Computed values

We ran DFT (r2SCAN) on Y$_2$(CN$_2$)$_3$ (C2/m, no. 12) and found that its maximum phonon frequency ω$_{max}$ at the Gamma point (no NAC) is 2103 cm-1, its position of the strongest Raman peak between 120 and 400 cm⁻¹ is 242 cm-1, its dS/dΩ of the strongest Raman line within 120–400 cm⁻¹ is 298.0 10⁻⁹ per cm and steradian, its total Raman dS/dΩ (non-LO modes, 120–400 cm⁻¹) is 1338.1 10⁻⁹ per cm and steradian and its fraction of the full spectrum's integrated Raman intensity due to the strongest line from 120 to 400 cm⁻¹ is 18 %.